DFT results

harmonic transition-state theory on rev-vdW-DF2 gives the reaction N2H4* → NH2NH* + H* on Ir(211) precovered with 1.6 (MeCp) per nm² (1.82 nm² cell) (remark: this method missed its lab check on clean surfaces' barriers; any barrier to entering the layer is left out) a base-10 logarithm of the reaction probability per incident gas molecule at 300 °C, if not blocked by the layer of 0.0.
harmonic transition-state theory on r²SCAN+rVV10//rev-vdW-DF2 gives *MoCl₄ → *MoCl₃ + *Cl on Mo(321) predosed with oxygen to 10.8 atoms nm⁻² (1.11 nm² cell) (remark: the same calculation in rev-vdW-DF2 missed its lab check on clean surfaces' barriers; the layer rearranges into a higher form than its reference, and a lower one may exist; may be too fast, as any rise to the separated fragments isn't counted) a base-10 logarithm of the reaction probability per incident gas molecule at 300 °C, if not blocked by the layer of 0.0.
harmonic transition-state theory on RPBE//rev-vdW-DF2 gives the reaction Ru(hfac)2(CO)2* → Ru(CF3C(O)CC(CF3)O)(hfac)(CO)2* + H* on Ru(0001) precovered with 15.7 Zn per nm² (1.59 nm² cell, hfac: hexafluoroacetylacetonate) (remark: the barrier may be too high, as the path starts above the reactants' lowest state; may be too fast, as any rise to the separated fragments isn't counted) a log10 of the reactive sticking probability at 300 °C of -46.8.
harmonic transition-state theory on optB88-vdW//rev-vdW-DF2 predicts that the reaction Rh(EtCp)(cod)* → Rh(cyclo[C(CHCH3)CHCHCHCH])(cod)* + H* on Rh(111) precovered with 5.7 NH per nm² (1.57 nm² cell, cod: 1,5-cyclooctadiene) (remark: the same calculation in rev-vdW-DF2 missed its lab check on clean surfaces' barriers; any barrier to entering the layer is left out; may be too fast, as any rise to the separated fragments isn't counted) has a base-10 logarithm of the reaction probability per incident gas molecule at 300 °C, if not blocked by the layer of -5.9.